Crystal & Symmetry & Method & Remark & Result \\
\hline
TaMo$_5$ & C2/m & DFT-r2SCAN & - & elastic modulus c$_{46}$ 0.7 GPa \\
LaPt$_3$Ga$_2$ & P6/mmm & DFT-r2SCAN & - & elastic modulus c$_{11}$ 258 GPa; elastic modulus c$_{12}$ 94.9 GPa; elastic modulus c$_{13}$ 109 GPa; elastic modulus c$_{33}$ 305 GPa; elastic modulus c$_{44}$ 61.7 GPa \\
Au$_3$InBi & P2$_1$/m & DFT-r2SCAN & elastically unstable & elastic modulus c$_{46}$ -12.3 GPa \\
ZnGa2Te3Se & P1 & r²SCAN+rVV10 & - & elastic modulus c$_{24}$ 3.3 GPa; elastic modulus c$_{25}$ 0.5 GPa; elastic modulus c$_{26}$ 3.2 GPa; elastic modulus c$_{34}$ 3.0 GPa; elastic modulus c$_{35}$ -3.6 GPa; elastic modulus c$_{36}$ 0.0 GPa \\
Ca$_2$HfZrP$_4$ & P2/m & DFT-r2SCAN & - & elastic modulus c$_{44}$ 71.4 GPa; elastic modulus c$_{55}$ 70.8 GPa; elastic modulus c$_{66}$ 62.6 GPa; elastic modulus c$_{15}$ -20.6 GPa; elastic modulus c$_{25}$ 20.7 GPa; elastic modulus c$_{35}$ 0.0 GPa \\
Nb$_4$Al & Fmmm & DFT-r2SCAN & - & elastic modulus c$_{44}$ 48.2 GPa; elastic modulus c$_{55}$ 56.1 GPa; elastic modulus c$_{66}$ 60.5 GPa \\
CaMgSnO4 & Imma & DFT-r2SCAN & - & elastic modulus c$_{44}$ 66.1 GPa; elastic modulus c$_{55}$ 62.0 GPa; elastic modulus c$_{66}$ 19.7 GPa \\
nitronium nitrate (N$_2$O$_5$) & P6$_3$/mmc & r²SCAN+rVV10 & - & elastic modulus c$_{11}$ 53.7 GPa; elastic modulus c$_{12}$ 26.5 GPa; elastic modulus c$_{13}$ 14.2 GPa; elastic modulus c$_{33}$ 33.6 GPa; elastic modulus c$_{44}$ 8.2 GPa \\
TaWB$_2$ & Amm2 & DFT-r2SCAN & - & elastic modulus c$_{44}$ 253 GPa; elastic modulus c$_{55}$ 203 GPa; elastic modulus c$_{66}$ 268 GPa \\
Sr$_6$Ni$_2$RuO$_{12}$ & C2/m & r²SCAN+U & - & elastic modulus c$_{44}$ 64.3 GPa; elastic modulus c$_{55}$ 62.7 GPa; elastic modulus c$_{66}$ 68.3 GPa; elastic modulus c$_{15}$ -0.6 GPa; elastic modulus c$_{25}$ -0.3 GPa; elastic modulus c$_{35}$ 0.5 GPa \\
ZrSe & Pnma & DFT-r2SCAN & - & elastic modulus c$_{44}$ 56.9 GPa; elastic modulus c$_{55}$ 88.8 GPa; elastic modulus c$_{66}$ 107 GPa \\
ScZr2Pt2 & P4/mbm & DFT-r2SCAN & - & elastic modulus c$_{11}$ 192 GPa; elastic modulus c$_{12}$ 139 GPa; elastic modulus c$_{13}$ 120 GPa; elastic modulus c$_{33}$ 203 GPa; elastic modulus c$_{44}$ 49.9 GPa; elastic modulus c$_{66}$ 57.9 GPa \\
PdSc6S4 & Cmcm & DFT-r2SCAN & - & elastic modulus c$_{11}$ 170 GPa; elastic modulus c$_{12}$ 78.9 GPa; elastic modulus c$_{13}$ 51.3 GPa; elastic modulus c$_{22}$ 158 GPa; elastic modulus c$_{23}$ 62.1 GPa; elastic modulus c$_{33}$ 179 GPa \\
LiSmP$_4$O$_{12}$ & C2/c & DFT-r2SCAN & - & elastic modulus c$_{11}$ 129 GPa; elastic modulus c$_{12}$ 14.2 GPa; elastic modulus c$_{13}$ 38.6 GPa; elastic modulus c$_{22}$ 135 GPa; elastic modulus c$_{23}$ 36.4 GPa; elastic modulus c$_{33}$ 113 GPa \\
Fe(NH$_3$)$_2$C$_2$O$_4$ & C2/c & r²SCAN+U+rVV10 & - & elastic modulus c$_{11}$ 33.1 GPa; elastic modulus c$_{12}$ 15.5 GPa; elastic modulus c$_{13}$ 18.5 GPa; elastic modulus c$_{22}$ 27.6 GPa; elastic modulus c$_{23}$ 28.9 GPa; elastic modulus c$_{33}$ 49.7 GPa \\
C$_5$H$_7$N$_5$O$_6$ & P$\bar{1}$ & r²SCAN+rVV10 & - & elastic modulus c$_{45}$ -4.9 GPa; elastic modulus c$_{46}$ -3.1 GPa; elastic modulus c$_{56}$ 3.9 GPa \\
monoclinic SrAl$_2$O$_4$ & - & DFT-r2SCAN & - & elastic modulus c$_{11}$ 168 GPa; elastic modulus c$_{12}$ 72.9 GPa; elastic modulus c$_{13}$ 56.2 GPa; elastic modulus c$_{22}$ 145 GPa; elastic modulus c$_{23}$ 41.5 GPa; elastic modulus c$_{33}$ 135 GPa \\
C$_6$H$_{10}$O & P2$_1$2$_1$2$_1$ & r²SCAN+rVV10 & - & elastic modulus c$_{44}$ 10.6 GPa; elastic modulus c$_{55}$ 5.1 GPa; elastic modulus c$_{66}$ 5.9 GPa \\
Li$_4$FeRuO$_6$ & C2 & r²SCAN+U & - & elastic modulus c$_{46}$ -18.4 GPa \\
HfNb$_3$Mn$_8$ & Cm & DFT-r2SCAN & - & elastic modulus c$_{11}$ 232 GPa; elastic modulus c$_{12}$ 17.6 GPa; elastic modulus c$_{13}$ 53.8 GPa; elastic modulus c$_{22}$ 249 GPa; elastic modulus c$_{23}$ 27.6 GPa; elastic modulus c$_{33}$ 250 GPa \\
Zr$_2$TiInN & P4/mmm & DFT-r2SCAN & - & elastic modulus c$_{11}$ 234 GPa; elastic modulus c$_{12}$ 113 GPa; elastic modulus c$_{13}$ 91.4 GPa; elastic modulus c$_{33}$ 292 GPa; elastic modulus c$_{44}$ 81.9 GPa; elastic modulus c$_{66}$ 14.2 GPa \\
orthorhombic ZnGeN$_2$ & - & DFT-r2SCAN & - & elastic modulus c$_{11}$ 334 GPa; elastic modulus c$_{12}$ 129 GPa; elastic modulus c$_{13}$ 89.4 GPa; elastic modulus c$_{22}$ 325 GPa; elastic modulus c$_{23}$ 97.3 GPa; elastic modulus c$_{33}$ 381 GPa \\
Sc$_2$RuAl$_3$ & P6$_3$/mmc & DFT-r2SCAN & - & elastic modulus c$_{11}$ 199 GPa; elastic modulus c$_{12}$ 76.5 GPa; elastic modulus c$_{13}$ 74.7 GPa; elastic modulus c$_{33}$ 243 GPa; elastic modulus c$_{44}$ 89.3 GPa \\
ZrSbSe$_4$ & C2/m & r²SCAN+rVV10 & - & elastic modulus c$_{11}$ 31.7 GPa; elastic modulus c$_{12}$ 9.9 GPa; elastic modulus c$_{13}$ 17.2 GPa; elastic modulus c$_{22}$ 96.2 GPa; elastic modulus c$_{23}$ 29.0 GPa; elastic modulus c$_{33}$ 102 GPa \\